* NbZrTi2Si4 (Pmmm, #47), +0.8% uniaxial strain along [001]: GGA-PBEsol maximum first-shell Nb–neighbour separation r_max 2.997 Å, ⟨ε_⊥⟩ -0.339 %
* CdSO3 (P21/m), on the lattice of PbSO3: GGA-PBEsol ⟨d_NN⟩ 1.699 Å, mean distance d_avg of the 9 nearest atoms from the Cd site 2.733 Å
* Hf2Nb2CrC5 (R3m): SevenNet-l3i5 (machine-learned potential) cell volume per atom 11.3 Å³ per atom
* Hf3SiO8 (C2/m, #12), -1% biaxial strain in the (010) plane: HSE06@PBE calculated electronic band gap 4.55 eV
* PbF2 (Fm-3m), started as Aea2: GGA-PBEsol ε_∞ (isotropic average) 3.387, static refractive index n(0) averaged over directions 1.840, Δn (n_e − n_o) 0.000 [experiment: electronic permittivity 2.9 (fluorite, approximate value), refractive index 1.7599 (β, at 643.847 nm, 291.65 K)]
* Ga3TeSeS, free-standing 2D crystal: HSE06@PBE calculated electronic band gap 2.51 eV
* LaRu3Si2 (P6/mmm, #191), at 12 GPa: GGA-PBEsol wavenumber of the lowest-lying optical phonon at the Brillouin zone centre (negative if imaginary) -57.17 cm^-1
* GaBP2 (P-4m2, #115): GGA-PBE bulk modulus 110 GPa
* zinc-blende gallium(III) arsenide (F-43m, #216), +2.25% shear strain between [110] and [001]: Tersoff (force field) wavenumber of the lowest-lying optical phonon at the Brillouin zone centre (negative if imaginary) 348.4 cm^-1
* cubic tungsten(VI) oxide, -4.5% uniaxial strain along [001], other dimensions held: SevenNet-l3i5 (machine-learned potential) (remark: without LO-TO splitting) highest-frequency Γ mode without LO–TO splitting 818 cm^-1
* Mn2PtNi9 (P4/mmm): PET-OMat-S (machine-learned potential) heat of formation -0.10 eV per atom
* CaCo2O4 (Cmcm, #63), -0.75% biaxial strain in the (001) plane: DFT-LDA electronic density of states near the Fermi level (within about 0.4 eV) 0.590 states/eV per atom, E_strain 0.993 meV per atom, average in-plane stress (tensile positive) -2.754 GPa
* WMnB8 (P2/m, #10): SevenNet-l3i5 (machine-learned potential) cell volume per atom 8.2 Å³ per atom
* YScSi2O7 (C2, #5), +3.6% biaxial strain in the (001) plane, other dimensions held: r²SCAN conduction-band effective mass 2.31 m0
* Fe2SbO5 (I41/amd, #141): SCAN magnetic moment 0.00 μB per atom
* TlAlPAs (P3m1, #156): GGA-PBE calculated electronic band gap 0.00 eV
* ordered Al0.25Ga0.75P (P-43m, #215), -1.5% biaxial strain in the (001) plane: GGA-PBEsol wavenumber of the lowest-lying optical phonon at the Brillouin zone centre (negative if imaginary) 92.77 cm^-1
* fluorite-type nickel disilicide, at 1.5 GPa: GGA-PBEsol calculated electronic band gap 0.00 eV
* ScInAlN3 (Imm2, #44), +0.8% uniaxial strain along [001]: GGA-PBEsol hole eff. mass (directional harmonic avg.) 0.520 m0, E_strain 0.657 meV per atom, uniaxial stress σ (positive in tension) 2.759 GPa
* PdHgPb4 (I422, #97): GGA-PBE cell volume per atom 27.1 Å³ per atom
* NbP (niobium phosphide) (I41md, #109): GGA-PBEsol cell volume per atom 15.5 Å³ per atom
* NbTi3O8 (Pmm2, #25), +1.5% biaxial strain in the (100) plane: LAK calculated electronic band gap 0.00 eV
* InGa2AlO6 (R3), -1.2% biaxial strain in the (0001) plane: GGA-PBEsol a-axis length 5.017 Å, c 13.77 Å, mass density 6.261 g/cm^3, ⟨d_NN⟩ 1.924 Å, smallest first-neighbour distance of oxygen 1.901 Å, maximum first-shell O–neighbour separation r_max 2.254 Å
* fresnoite (Ba2TiSi2O8), +4.5% biaxial strain in the (001) plane: MACE-MPA-0 (machine-learned potential) E_strain 40.00 meV per atom, average in-plane stress (tensile positive) 9.092 GPa